r2SCAN predicts that AlN (space group P63mc) doped with 1.3×10²¹ cm⁻³ Ge (2.78% of the Al sublattice) (periodic charge-neutral doping, pristine r2SCAN lattice constants, SOC not included) (remark: not checked against measurements; the conduction band edge is ill-defined) has a doping-induced shift of the lowest sublevel of the split E_c (minority spin, ↓) of -0.543 eV, a spectral weight (SW) of the lowest-energy minority-spin level arising from CBM splitting of 53 %, a dopant-induced shift ΔE of the second-lowest sublevel of the minority-spin conduction-band edge of 0.435 eV and a spectral weight of the second-lowest minority-spin level derived from the conduction-band edge of 46 %.
HSE06 predicts that a Sn atom occupying a Si lattice site complexed with the O self-interstitial in α-quartz silicon(IV) oxide [P3₂21, no. 154] (lowest-energy configuration for each charge state) (remark: not checked against measurements) has an Ω_rel for q = +1 with E_F at the valence-band maximum of 22.7 Å3 and a relaxation volume in charge state +1 with the Fermi level at the conduction band minimum of 39.5 Å3.
r²SCAN+rVV10//rev-vdW-DF2 predicts that the elementary step *SiH₂Br → *SiHBr + *H over Sc/Si-terminated ScSi(010) (lattice parameters ordered c < a < b) (remark: not checked against measurements; a bond is so stretched that an adsorbate may be little more than its pieces) has a ΔE_rxn (species adsorbed separately) of 0.67 eV.
r²SCAN on r²SCAN+rVV10 geometries gives a C atom (bonded to 3 H and N; one of 8 alike) of intact adsorbed Sn(NMe2)4 on bare Ge(100), with buckled dimers (p(2×2)) (coverage 0.78 per nm²) (remark: at best metastable, as a reacted form is lower) a ground-state Bader charge of C of 0.31 e and a full span of initial-state C 1s XPS shifts within the set of like atoms (highest − lowest) of 0.64 eV.
PBEsol predicts that platinum cluster (n = 5) on a bare TiC(100) substrate (unreacted with the surface) (remark: the same calculation in r2SCAN+rVV10 missed its lab check; a larger cell may hold a lower, longer shape) has an energy of the non-flat (heaped or upright) geometry referenced to the flat-lying geometry of -0.51 eV.
LDA on r²SCAN+rVV10 geometries predicts that an (010)-oriented 180° domain boundary in polar orthorhombic Hf₀.₅Zr₀.₅O₂, space group Pca2_1 (with the tetragonal pattern kept and the polar layers in register, cations ordered in planes that alternate along c, at -2% biaxial strain across the polar axis) (remark: not checked against measurements; may be far too low, as this method favours a form midway through the step) has a rigid-wall hopping barrier for one step, O staying in its cation tetrahedron of 68.7 mJ/m².
r2SCAN gives an O atom (bonded to 2 In and 1 Ga; 3.01 Å from the defect) at interstitial H (charge +1; as a hydroxyl; nearest metals Ga at 2.4 Å, Ga at 2.6 Å, In at 2.6 Å, Zn at 2.8 Å and In at 3.3 Å) in In-Ga-Zn oxide (amorphous, 1:4:1 metal atomic ratio) (remark: not checked against measurements; a learned potential made the glass; includes a lasting rearrangement of the glass; without the cell's charged background, about 0.2 eV higher per unit of positive charge; with the core hole its sign may differ) an initial-state O 1s core-level binding energy shift relative to the O average in the defect-free film of 0.11 eV and an initial-state O 1s core-level binding energy shift relative to the same atom in the defect-free structure of -0.01 eV.
HSE06 on r²SCAN+rVV10 geometries gives perovskite SrZrO₃:Sn (2 Sn_Zr per 8 f.u.) (single quasirandom supercell with P21/m symmetry at zero stress) (remark: not checked against measurements) a computed E_g of 5.36 eV.
DD-PBE0 on HSE06 geometries gives a vacant Al site complexed with the H interstitial in θ-aluminium oxide (charge -1, spin 1/2, on the Al site with 4 O at a mean 1.77 Å, about Cs symmetry, nucleus: O with 4 Al at 1.80 to 2.02 Å, 2.61 Å from the atom with the most spin, mean of 2 alike) a Fermi contact hyperfine coupling a_iso of ¹⁷O of -7.82 MHz, an anisotropic ¹⁷O hyperfine coupling constant b (A∥ = a + 2b) of -5.20 MHz, a quadrupolar coupling constant χ of oxygen-17 of -0.99 MHz and a spin density integrated over the atom's Voronoi cell of 0.026 electrons.
r2SCAN gives an O atom (neighbours In at 2.09 Å (which has 5 O), In at 2.09 Å (4 O), In at 2.20 Å (6 O), Zn at 2.21 Å (5 O); 2.74 Å from the defect) at an O vacancy with one H 2.3 Å away (charge 0; as H on metal; the missing O was bonded to 3 In and 1 Zn; the metals nearest to the vacant site are In at 1.9 Å, In at 2.0 Å, In at 2.7 Å, Zn at 2.7 Å and In at 3.4 Å) in amorphous In-Ga-Zn oxide (In:Ga:Zn = 5:1:3) (remark: a learned potential made the glass; the structure isn't a minimum in HSE06; this form is never the stable one in HSE06) a local s spin magnetization inside the PAW sphere of 0.004 electrons and an α minus β p-electron population in the atom's PAW sphere of 0.048 electrons.
r²SCAN on HSE06 geometries predicts that a Sr atom occupying an Al lattice site in wurtzite aluminium nitride (charge +1, spin 1, about Cs symmetry, nucleus: Al with 4 N at 1.85 to 1.90 Å, 1.9 Å from the atom with the most spin, mean of 4 alike) has an aluminum-27 nuclear quadrupole coupling eQV_zz/h of 5.84 MHz and a spin density integrated over the atom's Voronoi cell of -0.006 electrons.
r2SCAN gives an O atom (neighbours In at 2.05 Å (which has 4 O), Zn at 2.08 Å (5 O), In at 2.20 Å (6 O), In at 2.26 Å (6 O); 1.77 Å from the defect) at an O vacancy (charge +2; the missing O was bonded to 4 In; nearest metals In at 2.0 Å, In at 2.2 Å, In at 2.3 Å, In at 2.3 Å and Ga at 3.4 Å) in amorphous In-Ga-Zn oxide (In:Ga:Zn = 10:1:1) (remark: not checked against measurements; a learned potential made the glass; without the cell's charged background, about 0.2 eV higher per unit of positive charge; with the core hole its sign may differ) an initial-state O 1s core-level binding energy shift relative to the O average in the defect-free film of 0.30 eV and an initial-state O 1s core-level binding energy shift relative to the same atom in the defect-free structure of 0.75 eV.